{"formula": "amorphous In-Zn oxide (In:Zn = 1:1)", "case": "In atom (neighbours O at 2.06, 2.08 and 2.23 Å; nearest metal In at 3.13 Å; 1.88 Å from the defect) with the most spin in its sphere at an O vacancy (charge +1; the missing O was bonded to 3 In; nearest metals In at 1.9 Å, In at 2.1 Å, In at 2.7 Å, Zn at 3.0 Å and Zn at 3.3 Å)", "xc": "LAK on r2SCAN geometries", "remark": "not checked against measurements; a learned potential made the glass; the isotropic part lacks core polarization; this form is never the stable one in HSE06", "isotropic part of the ¹¹⁵In hyperfine tensor [MHz]": 2026, "principal value of A(¹¹⁵In) with the smallest magnitude [MHz]": 1941, "principal value of A(¹¹⁵In) with the second-largest magnitude [MHz]": 1951, "principal value of A(¹¹⁵In) with the largest magnitude [MHz]": 2185}
{"formula": "V_N near the interfaces of Si3N4 on polar-terminated GaN", "case": "5.3 Å into the amorphous Si3N4 from interface 2, the N face, (000-1), of GaN against Si3N4, total charge +2, reaction: H in the N vacancy → the vacancy + H on a nearby anion", "xc": "HSE", "remark": "one path at one site in one model; a route with other bond changes is lower; not checked against measurements", "forward activation energy [eV]": 2.36, "E_TS − E_FS [eV]": 1.99}
{"formula": "HfZrO4", "sg": "Pc", "case": "Al on Zr's site next to F on O's site, polar orthorhombic phase, Hf and Zr in alternate (001) planes, charge 0, on the O site with 2 Zr at 2.04 to 2.16 Å and 1 Hf at 2.13 Å", "xc": "r²SCAN", "O Bader charge (one atom, 2.0 Å from the defect center) [e]": -1.39, "O Bader charge (one atom, 2.2 Å from the defect center) [e]": -1.41, "O Bader charge (one atom, 2.3 Å from the defect center) [e]": -1.42, "O Bader charge (one atom, 2.5 Å from the defect center) [e]": -1.42, "O Bader charge (one atom, 2.7 Å from the defect center) [e]": -1.27, "Bader charge of one O atom 2.9 Å from the defect center (lower value of the 2 types at that distance) [e]": -1.41}
{"formula": "dissociation of NHBr into NH and Br in the gas phase", "xc": "CCSD(T)//ωB97X-D3(BJ)", "remark": "not checked against measurements", "bond dissociation energy (BDE) at 0 K [eV]": 2.09}